Calculations on Al<sub>4</sub>Sb<sub>3</sub>As in P-43m, cubic with r2SCAN yield a harmonic average of the effective mass of holes over crystal directions of 0.207 mₑ, a modulus of rigidity (Hill average) of 34.90 GPa, a Young's modulus (Voigt–Reuss–Hill average) of 87.66 GPa, a maximum zone-centre phonon frequency ω<sub>max</sub> of the modelled cell of 358.0 cm-1 and a mixing energy relative to AlSb and AlAs in the F-43m structure of 27.52 meV per atom.